DFT results

r2SCAN gives MnNbB3 in Cmcm a ΔE_f of -0.65 eV per atom.
HSE06 predicts that Hg2GeSiP4 in I-4 has a ΔE_f of -0.08 eV per atom.
r2SCAN predicts that Ti3TlN in Cmcm has a ΔE_f of -0.90 eV per atom.
r2SCAN gives BaLuCuFeO5 in P4mm a ΔE_f of -2.41 eV per atom.